DFT results

InGaAs2, PKA on the As sublattice, CuAu-ordered zinc-blende lattice, recoiling atom coordinated by 2 Ga and 2 In, 144-atom supercell at 0 K, launched along [1 -0.47 -0.69] (56° from the nearest bonded neighbour), 1.2 Å impact parameter on the In atom 4.8 Å ahead, one trajectory, recoil energy 13.1 eV by r²SCAN (remark: not checked against measurements) => total formation energy of the relaxed residual defects 6.19 eV